Computed values

## monoclinic zirconium(IV) oxide in #14, substitutional Sn on the Zr site (Sn_Zr), charge state -2
DFT (r2SCAN) results
remark: such values missed their lab check, which had only other elements
initial-state Zr 3d core-level shift ΔE_B with respect to the perfect crystal for the atom at 3.3 Å from the defect centre: -0.43 eV
initial-state ΔE_B(Zr 3d) w.r.t. perfect crystal (avg. of 2 atoms at r = 3.5 Å from defect center, lower-valued of 2 site types at this r): -0.45 eV
zirconium 3d initial-state chemical shift in binding energy, referenced to the perfect lattice and averaged over the 2 atoms in the higher-valued of 2 distinct sets lying 3.5 Å from the centre of the defect: -0.35 eV
Zr 3d core-electron binding energy shift ΔCEBE referenced to defect-free bulk (initial-state model, mean of 2 atoms at a distance of 3.6 Å from the defect centre): -0.40 eV
initial-state Zr 3d core-level shift ΔE_B with respect to the perfect crystal for the atom at 3.9 Å from the defect centre: -0.48 eV

## hafnium zirconate in #7, substitutional Mg on the Hf site (Mg_Hf), polar orthorhombic, layer-by-layer Hf/Zr ordering on (001), defect charge -2
DFT (r2SCAN) results
remark: such values missed their lab check, which had only other elements
initial-state Zr 3d core-level shift ΔE_B with respect to the perfect crystal for the atom at 3.3 Å from the defect centre: -0.41 eV
Zr 3d core-electron binding energy shift ΔCEBE referenced to defect-free bulk (initial-state model, mean of 2 atoms at a distance of 3.4 Å from the defect centre): -0.35 eV
initial-state Zr 3d core-level shift ΔE_B with respect to the perfect crystal for the atom at 3.5 Å from the defect centre: -0.39 eV
initial-state Zr 3d core-level shift ΔE_B with respect to the perfect crystal for the atom at 3.6 Å from the defect centre: -0.46 eV

## zircon-type ZrSiO4, vacancy-vacancy pair (V_O–V_O), charge state 0
DFT (r2SCAN) results
remark: such values missed their lab check, which had only other elements
initial-state Zr 3d core-level shift ΔE_B with respect to the perfect crystal for the atom at 1.9 Å from the defect centre: -0.73 eV
Zr 3d core-electron binding energy shift ΔCEBE referenced to defect-free bulk (initial-state model, mean of 2 atoms at a distance of 3.4 Å from the defect centre): -0.07 eV